With RPBE//rev-vdW-DF2, we obtain for adsorbed CH₃O on the Si-terminated (112) surface of tetragonal WSi₂ (1.24 nm² cell) (remark: not checked against measurements) a mean formation energy per adsorbate at 0.8 per nm², referenced to CH₄(g), H₂O(g) and H₂(g) of 0.15 eV, a mean formation energy per adsorbate at 2.4 per nm², referenced to CH₄(g), H₂O(g) and H₂(g) of 0.21 eV and a mean formation energy per adsorbate at 4.8 per nm², referenced to CH₄(g), H₂O(g) and H₂(g) of 0.23 eV.
With r²SCAN+rVV10//rev-vdW-DF2, we obtain for OH on Rh(211) (1.07 nm² cell) (remark: the surface itself rearranges; at best metastable in rev-vdW-DF2; the slab's lower magnetic state isn't used) a mean reaction energy per adsorbate for forming the adlayer from H₂O(g) and H₂(g), at 17.8 nm⁻² of 0.05 eV.
With RPBE//rev-vdW-DF2, we obtain for atomic C adlayer on Al/Ru-terminated RuAl(110) (1.01 nm² cell) (remark: not checked against measurements; the surface itself rearranges; at best metastable in rev-vdW-DF2) a mean reaction energy per adsorbate for forming the adlayer from CH₄(g) and H₂(g), at 11.8 nm⁻² of 2.88 eV.
Calculations on atomic N adsorbed on Ni-terminated δ-Ni₂Si(100) (axes b < a < c) (1.05 nm² cell) with rev-vdW-DF2 (remark: not checked against measurements; the surface itself rearranges; at best metastable in rev-vdW-DF2; may be far too high, as forms that rebuild the surface were set aside) yield an average formation energy per adsorbed species at 11.5 per square nanometre, relative to N₂ in the gas phase of 0.70 eV.
Calculations on an adlayer of Cp on Ru/Si-terminated CsCl-type RuSi(110) (1.7 nm² cell) with optB88-vdW//rev-vdW-DF2 (remark: not checked against measurements) yield a mean reaction energy per adsorbate for forming the adlayer from CH₄(g) and H₂(g), at 0.6 nm⁻² of 5.18 eV, a mean reaction energy per adsorbate for forming the adlayer from CH₄(g) and H₂(g), at 1.2 nm⁻² of 5.14 eV, a mean reaction energy per adsorbate for forming the adlayer from CH₄(g) and H₂(g), at 1.8 nm⁻² of 5.27 eV, a mean reaction energy per adsorbate for forming the adlayer from CH₄(g) and H₂(g), at 2.4 nm⁻² of 5.27 eV, a mean reaction energy per adsorbate for forming the adlayer from CH₄(g) and H₂(g), at 2.9 nm⁻² of 5.38 eV and a mean reaction energy per adsorbate for forming the adlayer from CH₄(g) and H₂(g), at 3.5 nm⁻² of 5.49 eV.
Calculations on Al adatom layer on the (110) face of tungsten (1.14 nm² cell) with rev-vdW-DF2 (remark: not checked against measurements; lies above a mixture of thinner and denser layers in rev-vdW-DF2) yield an average formation energy per adsorbate with respect to solid Al, 3.5 adsorbates/nm² of -0.87 eV, an average formation energy per adsorbate with respect to solid Al, 5.3 adsorbates/nm² of -0.90 eV and an average formation energy per adsorbate with respect to solid Al, 7.0 adsorbates/nm² of -0.92 eV.
With RPBE//rev-vdW-DF2, we obtain for atomic Si adsorbed on Si-terminated NbSi₂(101̄2) (1.53 nm² cell) (remark: not checked against measurements) a mean reaction energy per adsorbate for forming the adlayer from SiH₄(g) and H₂(g), at 0.7 nm⁻² of -0.14 eV, a mean reaction energy per adsorbate for forming the adlayer from SiH₄(g) and H₂(g), at 7.8 nm⁻² of -0.08 eV, a mean reaction energy per adsorbate for forming the adlayer from SiH₄(g) and H₂(g), at 9.8 nm⁻² of -0.02 eV, a mean reaction energy per adsorbate for forming the adlayer from SiH₄(g) and H₂(g), at 11.7 nm⁻² of 0.03 eV and a mean reaction energy per adsorbate for forming the adlayer from SiH₄(g) and H₂(g), at 13.7 nm⁻² of 0.06 eV.
Calculations on Si adatom layer on the (0001) face of cobalt (0.85 nm² cell) with rev-vdW-DF2 (remark: not checked against measurements; lies above a mixture of thinner and denser layers in rev-vdW-DF2) yield a mean reaction energy per adsorbate for forming the adlayer from SiH₄(g) and H₂(g), at 4.7 nm⁻² of -0.79 eV, a mean reaction energy per adsorbate for forming the adlayer from SiH₄(g) and H₂(g), at 7.1 nm⁻² of -0.84 eV and a mean reaction energy per adsorbate for forming the adlayer from SiH₄(g) and H₂(g), at 9.4 nm⁻² of -0.86 eV.
Calculations on O adatom layer on the (111) face of platinum (1.29 nm² cell) with optB88-vdW//rev-vdW-DF2 (remark: lies above a mixture of thinner and denser layers in rev-vdW-DF2) yield an average formation energy per adsorbed species at 12.4 per square nanometre, relative to O₂ in the gas phase of -0.50 eV and an average formation energy per adsorbed species at 13.2 per square nanometre, relative to O₂ in the gas phase of -0.42 eV.
With RPBE//rev-vdW-DF2, we obtain for an adlayer of Al(CH3) on Cu(111) (0.9 nm² cell) (remark: not checked against measurements; lies above a mixture of thinner and denser layers in rev-vdW-DF2) a mean formation energy per adsorbate at 3.3 per nm², against Al(s), CH₄(g) and H₂(g) of 0.27 eV and a mean formation energy per adsorbate at 11.1 per nm², against Al(s), CH₄(g) and H₂(g) of 1.08 eV.
With optB88-vdW//rev-vdW-DF2, we obtain for an adlayer of atomic Si on Si/Ti-terminated C54-TiSi2(131) (axes a < b < c) (1.11 nm² cell) (remark: not checked against measurements) a mean reaction energy per adsorbate for forming the adlayer from SiH₄(g) and H₂(g), at 17.2 nm⁻² of -0.06 eV.
With optB88-vdW//rev-vdW-DF2, we obtain for an adsorbate layer of CHC on CoSi₂(111) with Si termination (1.12 nm² cell) (remark: not checked against measurements) a mean reaction energy per adsorbate for forming the adlayer from CH₄(g) and H₂(g), at 0.9 nm⁻² of 3.26 eV, a mean reaction energy per adsorbate for forming the adlayer from CH₄(g) and H₂(g), at 2.7 nm⁻² of 3.27 eV, a mean reaction energy per adsorbate for forming the adlayer from CH₄(g) and H₂(g), at 3.6 nm⁻² of 3.29 eV, a mean reaction energy per adsorbate for forming the adlayer from CH₄(g) and H₂(g), at 4.5 nm⁻² of 3.39 eV, a mean reaction energy per adsorbate for forming the adlayer from CH₄(g) and H₂(g), at 5.4 nm⁻² of 3.50 eV and a mean reaction energy per adsorbate for forming the adlayer from CH₄(g) and H₂(g), at 6.3 nm⁻² of 3.57 eV.
Calculations on a layer of O adatoms on the Al-terminated (110) face of gamma-phase TiAl (1.37 nm² cell) with RPBE//rev-vdW-DF2 (remark: not checked against measurements; the surface itself rearranges; lies above a mixture of thinner and denser layers in rev-vdW-DF2) yield an average formation energy per adsorbed species at 6.6 per square nanometre, relative to O₂ in the gas phase of -3.93 eV, an average formation energy per adsorbed species at 8.8 per square nanometre, relative to O₂ in the gas phase of -3.94 eV, an average formation energy per adsorbed species at 11.0 per square nanometre, relative to O₂ in the gas phase of -3.97 eV, an average formation energy per adsorbed species at 13.1 per square nanometre, relative to O₂ in the gas phase of -4.01 eV, an average formation energy per adsorbed species at 15.3 per square nanometre, relative to O₂ in the gas phase of -4.02 eV and an average formation energy per adsorbed species at 17.5 per square nanometre, relative to O₂ in the gas phase of -4.04 eV.
With optB88-vdW//rev-vdW-DF2, we obtain for layer of Br adatoms on the Si-terminated (110) surface of Mo₅Si₃ (1.01 nm² cell) (remark: not checked against measurements; the surface itself rearranges) an average formation energy per adsorbed species at 9.9 per square nanometre, relative to Br₂ in the gas phase of -1.28 eV.
With RPBE//rev-vdW-DF2, we obtain for BH on Ir(111) (1.03 nm² cell) a mean reaction energy per adsorbate for forming the adlayer from BH₃(g) and H₂(g), at 15.5 nm⁻² of -1.66 eV, a mean reaction energy per adsorbate for forming the adlayer from BH₃(g) and H₂(g), at 17.4 nm⁻² of -1.44 eV, a mean reaction energy per adsorbate for forming the adlayer from BH₃(g) and H₂(g), at 21.3 nm⁻² of -1.12 eV and a mean reaction energy per adsorbate for forming the adlayer from BH₃(g) and H₂(g), at 23.3 nm⁻² of -0.95 eV.
Calculations on an adlayer of atomic P on Al/Co-terminated CoAl(110) (0.91 nm² cell) with optB88-vdW//rev-vdW-DF2 (remark: not checked against measurements; lies above a mixture of thinner and denser layers in rev-vdW-DF2) yield a mean reaction energy per adsorbate for forming the adlayer from PH₃(g) and H₂(g), at 14.3 nm⁻² of -0.83 eV.
Calculations on C₂H₅ overlayer on IrAl(110) with both Al and Ir exposed (1.02 nm² cell) with optB88-vdW//rev-vdW-DF2 (remark: not checked against measurements; a forced packing, past saturation) yield a mean reaction energy per adsorbate for forming the adlayer from CH₄(g) and H₂(g), at 9.8 nm⁻² of 2.03 eV.
Calculations on the Ru(101̄1) surface with a cyclopentadienyl adlayer (1.59 nm² cell) with optB88-vdW//rev-vdW-DF2 (remark: not checked against measurements) yield a mean reaction energy per adsorbate for forming the adlayer from CH₄(g) and H₂(g), at 0.6 nm⁻² of 3.43 eV, a mean reaction energy per adsorbate for forming the adlayer from CH₄(g) and H₂(g), at 1.3 nm⁻² of 3.52 eV, a mean reaction energy per adsorbate for forming the adlayer from CH₄(g) and H₂(g), at 1.9 nm⁻² of 3.62 eV, a mean reaction energy per adsorbate for forming the adlayer from CH₄(g) and H₂(g), at 2.5 nm⁻² of 3.68 eV, a mean reaction energy per adsorbate for forming the adlayer from CH₄(g) and H₂(g), at 3.2 nm⁻² of 3.87 eV and a mean reaction energy per adsorbate for forming the adlayer from CH₄(g) and H₂(g), at 3.8 nm⁻² of 4.12 eV.
Calculations on an adlayer of EtCp on Al/Ni-terminated NiAl(110) (0.94 nm² cell) with optB88-vdW//rev-vdW-DF2 (remark: not checked against measurements) yield a mean reaction energy per adsorbate for forming the adlayer from CH₄(g) and H₂(g), at 1.1 nm⁻² of 6.51 eV, a mean reaction energy per adsorbate for forming the adlayer from CH₄(g) and H₂(g), at 2.1 nm⁻² of 6.52 eV, a mean reaction energy per adsorbate for forming the adlayer from CH₄(g) and H₂(g), at 3.2 nm⁻² of 6.64 eV and a mean reaction energy per adsorbate for forming the adlayer from CH₄(g) and H₂(g), at 4.3 nm⁻² of 6.71 eV.
Calculations on an adsorbate layer of Al(CH₃) on Al₃Ta(110) with Al termination (1.4 nm² cell) with rev-vdW-DF2 (remark: not checked against measurements) yield a mean formation energy per adsorbate at 12.2 per nm², against Al(s), CH₄(g) and H₂(g) of 0.70 eV.
Calculations on adsorbed OH on the Si-terminated (112) surface of tetragonal MoSi₂ (1.24 nm² cell) with RPBE//rev-vdW-DF2 (remark: not checked against measurements) yield a mean reaction energy per adsorbate for forming the adlayer from H₂O(g) and H₂(g), at 0.8 nm⁻² of -1.09 eV, a mean reaction energy per adsorbate for forming the adlayer from H₂O(g) and H₂(g), at 3.2 nm⁻² of -1.04 eV and a mean reaction energy per adsorbate for forming the adlayer from H₂O(g) and H₂(g), at 4.8 nm⁻² of -1.00 eV.
With rev-vdW-DF2, we obtain for atomic O adlayer on N/Ti-terminated TiN(100) (1.07 nm² cell) (remark: not checked against measurements; the surface itself rearranges; may be far too high, as forms that rebuild the surface were set aside) an average formation energy per adsorbed species at 11.2 per square nanometre, relative to O₂ in the gas phase of -1.95 eV.
With r²SCAN+rVV10//rev-vdW-DF2, we obtain for the CHC adsorbate layer on the N termination of ε-TaN(101̄1) (1.12 nm² cell) (remark: not checked against measurements) a mean reaction energy per adsorbate for forming the adlayer from CH₄(g) and H₂(g), at 0.9 nm⁻² of 2.04 eV, a mean reaction energy per adsorbate for forming the adlayer from CH₄(g) and H₂(g), at 2.7 nm⁻² of 2.17 eV, a mean reaction energy per adsorbate for forming the adlayer from CH₄(g) and H₂(g), at 3.6 nm⁻² of 2.14 eV, a mean reaction energy per adsorbate for forming the adlayer from CH₄(g) and H₂(g), at 4.5 nm⁻² of 2.60 eV, a mean reaction energy per adsorbate for forming the adlayer from CH₄(g) and H₂(g), at 5.4 nm⁻² of 2.91 eV and a mean reaction energy per adsorbate for forming the adlayer from CH₄(g) and H₂(g), at 6.3 nm⁻² of 3.18 eV.
Calculations on CH₃O overlayer on CoSi(100) with both Co and Si exposed (1.17 nm² cell) with r²SCAN+rVV10//rev-vdW-DF2 (remark: not checked against measurements; the slab's lower magnetic state isn't used) yield a mean formation energy per adsorbate at 2.6 per nm², referenced to CH₄(g), H₂O(g) and H₂(g) of 0.12 eV and a mean formation energy per adsorbate at 5.1 per nm², referenced to CH₄(g), H₂O(g) and H₂(g) of 0.19 eV.